Calculated properties

compound & symmetry & case & functional & remark & result \\
\hline
α-cristobalite SiO$_2$(101) surface with 4.9 single silanol groups/nm² & - & reaction O-AlEt2* + H → O-AlEt* + C2H6 (ligand's removal by a hydrogen atom; following O-H* + AlEt3 → O-AlEt2* + C2H6; the grafted Al is bonded to one O and one OH of the surface), 1.63 nm² cell & RPBE//r2SCAN+rVV10 & not checked against measurements & ΔE‡ relative to the adsorbed reactants 0.69 eV; TS energy relative to isolated reactants 0.75 eV; transition-state energy relative to the adsorbed products 2.07 eV; overall E$_a$ (max. rise from any state to a later state, incl. desorption) 0.75 eV \\
amorphous ternary oxide containing indium and gallium in a mole ratio of 1 to 2 & - & O atom (bonded to 2 In and 2 Ga at 1.89 to 2.43 Å), defect-free, quenched sample 3 & HSE06 on r2SCAN geometries & such values missed their lab check; a learned potential made the glass; the sign means little, as η is near 1 & ¹⁷O C_Q 2.29 MHz \\
diffusion of the Mo vacancy along the coincidence interface of tetragonal MoSi2(110) with Si-terminated 3C-SiC(111) & - & matched at 4:9 surface cells, rotated by 0.1°, SiC strained by -2% and -2.3% & RPBE & the same calculation in r2SCAN missed its lab check; an idealized interface & migration energy barrier in the [-111] direction 3.39 eV; in-plane diffusion barrier normal to [-111] 3.39 eV; migration barrier along the easiest direction, referenced to bulk -1.94 eV; migration barrier in the easiest direction minus the bulk's, plus the segregation energy -3.35 eV \\
surface reaction CH3CH(CH3)NCC_ads → CH3CH(CH3)N_ads + C2_ads at the Co/Si-terminated (110) surface of CoSi2 & - & - & harmonic transition-state theory on RPBE//rev-vdW-DF2 & - & log10 of the forward rate constant in s⁻¹ at 200 °C 8.1; log10 of the forward rate constant in s⁻¹ at 300 °C 9.0; log10 of the forward rate constant in s⁻¹ at 400 °C 9.7; log10 of the reverse reaction rate per site in s⁻¹ at unit coverages and 300 °C 3.5 \\
SrTiO$_3$ in non-crystalline form & - & reaction Sr-O + HCl → Sr-Cl + H-O of one molecule with one Sr-O bond, at one 2.44 Å bond picked for a low product, with the attacked Sr bonded to 7 O, and the leaving O to 1 Ti and 3 Sr at angles of 100°, 105° and 111° to the bond & PBE0-D3(BJ) on r2SCAN+rVV10 geometries & a learned potential made the glass; the molecule splits at another bond first; the attacked bond doesn't fully break & theoretical E$_g$ (supercell, Γ, product state) 5.12 eV \\
reaction ZrF4* + Al* → ZrF3* + AlF* on Al-terminated D023-ZrAl3(110) & - & - & harmonic transition-state theory on r2SCAN+rVV10//rev-vdW-DF2 & the same calculation in rev-vdW-DF2 missed its lab check on barriers; the saddle is only one stage's, and another may be higher; DFT didn't follow the whole path & log10 of the forward reaction rate per site in s⁻¹ at unit coverages and 200 °C -1.7; log10 of the forward reaction rate per site in s⁻¹ at unit coverages and 300 °C 0.9; log10 of the forward reaction rate per site in s⁻¹ at unit coverages and 400 °C 2.7; log10 of the reverse reaction rate per site in s⁻¹ at unit coverages and 300 °C 8.5 \\
O-doped AlN (P63mc, 1.39% of N sites substituted, 6.7×10²⁰ cm⁻³) & - & periodic array of neutral dopants, at the undoped r2SCAN lattice, no spin-orbit coupling & r2SCAN meta-GGA & the same calculation in HSE06 missed its lab check; the sampled k-points may miss some valleys & optical effective mass of electrons m*$_{opt}$ 0.571 mₑ; bare plasma energy 1.27 eV \\
gaseous Cr(CO)4(NMe3) & - & name: tetracarbonyl(trimethylamine)chromium & ωB97X-D3(BJ) & - & widest C–Cr–N angle 162 deg \\
aqueous Si–Si bond cleavage in SiF$_3$-SiH$_3$ (a cluster model of silicon) by H2O with the assistance of NH$_3$ & - & 3 further explicit waters, etchant at 1 mol/L, associative path & DLPNO-CCSD(T)/CBS//B3LYP-D4 plus ωB97M-V/SMD solvation & this method missed its lab check; the change with temperature is unreliable & log10 of the per-bond transition state theory rate in s⁻¹ at 80 °C in 1 M etchant 1.8 \\
CaO & Fm-3m, cubic & in tension along [100], other stresses relaxed & r2SCAN meta-GGA & past the first instability in r2SCAN & frequency of the softest non-translational phonon mode in a small supercell under 10% tensile strain (negative values denote imaginary modes) -2.51 THz; frequency of the softest non-translational phonon mode in a small supercell under 15% tensile strain (negative values denote imaginary modes) -4.36 THz \\
amorphous In-Ga-Zn oxide (In:Ga:Zn = 1:3:6) & - & O atom (bonded to 2 In and 2 Zn; 2.59 Å from the defect) at an O vacancy holding one H (charge -1; as H on metal; the missing O was bonded to 1 Ga and 3 Zn; nearest metals Ga at 1.8 Å, Zn at 2.0 Å, Zn at 2.0 Å, Zn at 2.6 Å and In at 3.3 Å) & HSE06 on r2SCAN geometries & such values missed their lab check; a learned potential made the glass; it may ionize in a larger cell; metals trap two of the electrons, and in HSE06 such forms are almost never as stable as charge +1; the sign means little, as η is near 1 & ¹⁷O C_Q 2.15 MHz \\
θ-Al$_2$O$_3$ & - & Si substitutional on Al (SiAl), on the Al site with 4 O neighbours at a mean 1.77 Å, net spin 1 μB at charge 0 and 0 μB at charge -1 & HSE06 + one-dimensional multiphonon theory & one charge is never the lowest (negative U); such values missed their lab check badly, and real capture can be far faster & electron capture cross-section σ$_n$ at room temperature via direct multiphonon emission, defect charge q = 0 before capture 1e-16 cm²; electron capture cross-section σ$_n$ at 150 K via direct multiphonon emission, defect charge q = 0 before capture 3e-17 cm²; electron capture cross-section σ$_n$ at 450 K via direct multiphonon emission, defect charge q = 0 before capture 3.9e-16 cm²; nonradiative electron capture coefficient at room temperature, direct multiphonon emission, for a center initially in charge state 0 1.9e-09 cm³/s; apparent activation energy for thermally activated electron capture, from σ$_n$(T) near 300 K, capture at charge 0 0.08 eV \\
SiH3(NMe2) adsorbed on bare Ag(111) & - & coverage 0.87 per nm², intact & vdW-DF2 & the same calculation in r2SCAN+rVV10 missed its lab check & E$_{ads}$ (negative for stable adsorption) -0.50 eV \\
amorphous ternary oxide containing gallium and zinc in a mole ratio of 1 to 2 & - & O atom (bonded to 1 Ga and 2 Zn; 2.35 Å from the defect) at interstitial H (charge -1; as a hydroxyl; nearest metals Zn at 2.3 Å, Zn at 2.4 Å, Zn at 2.4 Å, Zn at 2.7 Å and Ga at 2.9 Å) & LAK on r2SCAN geometries & such values missed their lab check; a learned potential made the glass; it may ionize in a larger cell; metals trap two of the electrons, and in HSE06 such forms are almost never as stable as charge +1; includes a lasting rearrangement of the glass & ¹⁷O C_Q 4.86 MHz \\
diamond-cubic Ge & Fd-3m & Cd on Ge's site, at the measured lattice, charge -1, spin 1/2, about Cs symmetry & r2SCAN on HSE06 geometries & probably depends on the cell's size; sensitive to the k-mesh & total cadmium spin population 0.07 electrons; total germanium spin population 0.93 electrons \\
hydroxylated monoclinic HfO2(-111), with 2.3 terminal OH and 2.3 bridging OH per nm² & - & Cl atom (bonded to Nb; Cl-Nb 2.32 Å; one of 2 alike) of intact adsorbed NbCl5, coverage 0.76 per nm² & HSE06 ΔSCF on r2SCAN+rVV10 geometries & not checked against measurements; a bond of the surface opens & E$_B$(Cl 2p3/2) minus mean E$_B$ of the 5 Cl bonded to Nb in gaseous NbCl$_5$ -1.81 eV \\
GaP & - & pair made of a Ga-site vacancy and a Zn substitutional on Ga (VGa–ZnGa), in the lowest form on its migration path & r2SCAN meta-GGA & the pair may not be bound; a rival form or path lies close; an unsure charge correction; not checked against measurements & relaxation volume ΔV$_{rel}$ of the -4 charge state, Fermi energy at the valence band edge -10.6 Å3; relaxation volume for q = -4, E$_F$ at the CBM 1.6 Å3 \\
Zn at the Σ27 (115) symmetric tilt grain boundary (tilt axis [1-10]) in fcc Cu & - & one solute atom per 1.00 nm² & r2SCAN meta-GGA & only its sign was checked against measurements & solute-induced change in the work of separation per solute atom in the Rice-Wang model, lowest-energy site on either fracture surface (negative = embrittling) -0.23 eV; change in work of separation per area, solute in the most favourable surface site on either side of the fracture -0.04 J m-2 \\
the reaction ZrBr4* + SiCl3* → ZrBr3* + SiBrCl3* on Si-terminated ZrSi2(021) (axes c < a < b) & - & - & RPBE//rev-vdW-DF2 & this method puts whole depositions too far uphill & reaction energy with each species adsorbed separately 0.50 eV \\
ZnO & - & pair made of a N substitutional on O and a Ga substitutional on Zn (NO–GaZn), charge +1, spin 1/2, about Cs symmetry, nucleus: O with 4 Zn at 1.94 to 2.03 Å, 3.16 Å from the atom with the most spin & DD-PBE0 on HSE06 geometries & - & isotropic hyperfine parameter a for ¹⁷O -9.21 MHz; ¹⁷O dipolar hyperfine coupling T (A∥ = a$_{iso}$ + 2T) -9.12 MHz; nuclear quadrupole coupling constant of ¹⁷O -0.99 MHz; integrated spin magnetization in the atom's Voronoi volume 0.051 electrons \\
the reaction Rh(acac)(cod)* → Rh(acac)* + cod* on Rh(111) precovered with 7.6 O per nm² & - & 1.57 nm² cell, acac: acetylacetonate, cod: 1,5-cyclooctadiene & harmonic transition-state theory on rev-vdW-DF2 & this method missed its lab check on clean surfaces' barriers; the layer rearranges into a higher form than its reference, and a lower one may exist; the layer has a lower arrangement that the search missed; the search may have missed a lower arrangement of the layer; only an estimate, as no saddle converged; may be too fast, as any rise to the separated fragments isn't counted & log10 of the forward rate constant in s⁻¹ at 200 °C -1.0; log10 of the forward rate constant in s⁻¹ at 300 °C 1.6; log10 of the forward rate constant in s⁻¹ at 400 °C 3.4 \\
interstitial H in amorphous In-Ga-O with an In/Ga atomic ratio of 3/1 & - & 180-atom sample no. 4, Fermi level at the conduction band minimum, against ½H2 & DD-PBE0 & a learned potential made the glass; not checked against measurements; corrected for the glass's own relaxation & lowest defect formation energy over all sites, charge state +1 -0.94 eV \\
reaction HI* → H* + I* on Ru(0001) precovered with 1.3 dmbd per nm² & - & 1.59 nm² cell, dmbd: 2,3-dimethylbutadiene & rev-vdW-DF2 & this method missed its lab check on clean surfaces' barriers & transition-state energy relative to the adsorbed reactant 0.16 eV; reverse activation barrier from the separately adsorbed products 2.49 eV \\
aqueous conversion of [Ce(C7H3NO4)(H2O)6]⁺ (capped square antiprismatic, doublet, ligand bound by 2 carboxyl O and 1 ring N) to [Ce(C7H3NO4)(H2O)4]⁺ (capped trigonal prismatic, doublet, ligand bound by 2 carboxyl O and 1 ring N) & - & balanced by liquid water; ligand, in any protonation state: dipicolinate & ωB97M-V/SMD//B3LYP-D4 with no outer waters & not checked against measurements & change in standard Gibbs free energy at 25 °C 13.7 kJ/mol \\
SiO$_2$ on polar Al$_{0.25}$Ga$_{0.75}$N surfaces & - & N atom (bonded to 1 Al at 1.87 Å and 3 Ga at 1.92 to 1.95 Å; 3.1 Å from the defect's centre; 3.9 Å into the Al0.25Ga0.75N from the interface at the metal face (0001) of Al0.25Ga0.75N) at a Ga dangling bond (backed by three N) with Si in place of the Ga (charge +1; spin moment 1 μB; 0.8 Å into the Al0.25Ga0.75N from the interface at the metal face (0001) of Al0.25Ga0.75N) in a stack & PBEsol ΔSCF on HSE06 geometries & atoms' shifts narrowly missed their lab check; one small model of the interface; the mean of any spin-split line & N 1s core-level shift relative to the mean binding energy inside defect-free Al$_{0.25}$Ga$_{0.75}$N 0.42 eV \\
O vacancy near the amorphous La$_2$O$_3$/amorphous SiO$_2$ interface & - & 1.2 Å into the amorphous SiO2 from interface 1, total charge 0, reaction: Si-Si + a free H atom → Si• + H-Si, or a bridge of H & HSE06 hybrid DFT & one path at one site in one model; not checked against measurements & E$_a$,fwd 0.08 eV; E$_a$,rev 1.29 eV; E$_{FS}$ − E$_{IS}$ -1.21 eV \\
thermal atomic layer deposition of Co on Co(0001) from CoCl$_2$ and Zn(C$_2$H$_5$)$_2$, with CoCl$_2$ dosed first & - & doses: 10 Pa for 2 s then 100 Pa for 10 s, with 5 s purges & a mean-field microkinetic model on r2SCAN+rVV10//rev-vdW-DF2 (worse than guessing on published processes) & this model missed its lab check; growth may be false or begin too cold, as the functionals may put it too far downhill; saturation is unsure, as dense layers rebuild the surface; no growth of Co, with solid ZnCl2 favoured; the co-reactant alone keeps depositing its own metal & net growth per cycle of cobalt at a deposition temperature of 100 °C 0.00 atoms/nm² \\
interstitial H near the interface of SiO2 on 4H-SiC(1-100) & - & 1.8 Å into the 4H-SiC from interface 2, bonded to 1 Si at charge +1, bonded to 1 Si at charge -1 & r2SCAN meta-GGA & one site in one model; includes a wider rearrangement of the stack; involves a charge that breaks a bond of the interface's own; the defect moves or rebonds away from this site; the same calculation in HSE06 missed its lab check & position of the +1/0 charge transition level relative to the valence-band maximum of 4H-SiC 0.30 eV; position of the 0/-1 charge transition level relative to the valence-band maximum of 4H-SiC 1.67 eV \\
amorphous ternary oxide containing gallium and zinc in a mole ratio of 2 to 1 & - & O atom (bonded to 2 Ga and 1 Zn; 3.28 Å from the defect) at interstitial H (charge -1; as a hydroxyl; nearest metals Ga at 2.3 Å, Zn at 2.4 Å, Ga at 2.5 Å, Ga at 2.5 Å and Zn at 2.7 Å) & LAK on r2SCAN geometries & such values missed their lab check; a learned potential made the glass; metals trap two of the electrons; includes a lasting rearrangement of the glass & ¹⁷O C_Q 5.45 MHz \\
gaseous PO(OH)2 & - & name: dihydroxooxophosphorus & G0W0@ωB97X-D3(BJ)//ωB97X-D3(BJ) & not checked against measurements & BE of occupied level 13 (levels counted from the highest, degeneracies grouped) 30.4 eV; BE of occupied level 14 (levels counted from the highest, degeneracies grouped) 32.9 eV; BE of occupied level 15 (levels counted from the highest, degeneracies grouped) 34.0 eV \\
second transition state in the aqueous cleavage of the Si-O bond of SiF-O at a bridgehead of the cage Si(OSiH2O)3SiH (a cluster model of SiO2) by F⁻ & - & 3 further explicit waters, etchant at 1 mol/L, associative path; at this point: Si-O breaks & ωB97M-V/SMD//B3LYP-D4 & - & Wiberg bond order (WBO) of the silicon–oxygen bond to the leaving group 0.22; IAO atomic charge at the Si centre 2.00 e; partial charge on the leaving oxygen from intrinsic atomic orbital analysis -1.04 e \\
hafnon (HfSiO$_4$) & - & pair made of a F substitutional on O and an Al substitutional on Si (FO–AlSi), charge -1, spin 1/2, about Cs symmetry, nucleus: O with 1 Si at 1.60 Å and 2 Hf at 2.14 to 2.18 Å, 2.14 Å from the atom with the most spin & PBEsol on HSE06 geometries & this charge is never the stable one; the sign means little, as η is near 1 & nuclear quadrupole coupling constant of ¹⁷O 2.58 MHz \\